We ran rev-vdW-DF2//r2SCAN+rVV10 on the reaction NMe2* + H* → HNMe2 (ligand's removal by adsorbed hydrogen; following HNMe2 → NMe2* + H*) on clean iridium (111) surface (periodic surface cell, 1.02 nm²) (remark: not checked against measurements) and found that its activation barrier is 0.59 eV, its reverse barrier (from the adsorbed products) is 1.10 eV and its overall barrier (largest rise from any state to a later one, desorption included) is 1.46 eV.

When the reaction Ru(chd)(CO)2* + H2 → Ru(chd)(CO)2(H2) (which leaves the surface) on amorphous Si3N4 with 4.3 NH2 and 4.3 NH per nm², carrying the product of Ru(chd)(CO)3 → Ru(chd)(CO)2* + CO (simulation cell cross-section 1.16 nm²) is calculated with r2SCAN+rVV10 (remark: one patch of a glass that a learned potential made; the slab has a lower form), the Bader charge of the reacting N atom at the transition state is -1.56 e and the Bader charge of the reacting Ru atom at the transition state is 0.79 e.

We ran r2SCAN+rVV10 on the band of the Si-O stretch of OH bonded to Si (mixed with the motion of the slab's own bonds; bend of OH bonded to Si; the higher in wavenumber of 2 such; one mode per cell) at the reacting site after the step H2O(g) → OH* + H* (at the two atoms of one dimer (bare Si and bare Si)) on pristine Si(001)(2×1) (supercell cross-section 2.4 nm²) (remark: the product may have lower forms) and found that its harmonic wavenumber is 883 cm-1 and its harmonic wavenumber with D in place of H is 843 cm-1.

We ran RPBE//rev-vdW-DF2 on SiHI3* on Cu(111) (remark: the same calculation in rev-vdW-DF2 missed its lab check; some starts fell apart, so it may be short-lived) and found that its adsorption energy (negative if bound) is 0.67 eV and its formation energy (against HI(g), SiH4(g) and H2(g)) is -1.13 eV.